DFT results

Formula & Space group & System & Theory & Remark & Result \\
\hline
GeSn & Cm, No. 8 & - & PET-MAD-S 1.6 (machine-learned potential) & without LO-TO splitting & highest phonon wavenumber at q = 0 (without LO–TO splitting) 240 cm-1 \\
BCu3S4 & I-42m, No. 121 & - & MACE-MPA-0 (machine-learned potential) & - & bulk modulus 92 GPa \\
Cu2HgSe3SnTe & Cm, No. 8 & - & HSE06 & - & computed bandgap 0.3 eV \\
orthorhombic GaLaO3 & - & +3% shear strain between [001] and [010] & PBEsol & - & E(ε) − E(0) 3.110 meV per atom; shearing stress 2.825 GPa \\